Simulation summary

Crystal & Case & Method & Remark & Final-state energy relative to the isolated neutral passivated site and gas-phase NH₃ [eV] \\
\hline
a Si dangling bond (backed by two Ge and one Si) near the interface of HfO2/SiO2 on Si0.75Ge0.25(001) strained to Si & 0.6 Å into the Si0.75Ge0.25 from interface 4, the lower (001) face of Si0.75Ge0.25 against SiO2, total charge 0, reaction: Si-H + NH3 → Si-NH2 + H2 & r2SCAN+rVV10 & one path at one site in one model; the bonds that change differ from those named; an end point may not be fully relaxed; the path dips below its end; not checked against measurements & 0.41 \\